a-InGaZnO4 at a low density of 4.75 g/cm³, O atom (bonded to 1 In, 1 Ga and 1 Zn; 2.58 Å from the defect) at an O vacancy holding one H (charge +1; as H on metal; the missing O was bonded to 2 In and 1 Ga; nearest metals Ga at 1.8 Å, In at 2.3 Å, In at 2.4 Å, Ga at 3.3 Å and Zn at 3.4 Å) / HSE06 on r2SCAN geometries (remark: such values missed their lab check; a learned potential made the glass) / NQCC C_Q for ¹⁷O 5.47 MHz